When orthorhombic O4 Ti1 W1 (Pmn21, orthorhombic) (at a pressure of 6 GPa) is calculated with DFT-PBEsol, the average volume per atom is 10.5 Å³/atom.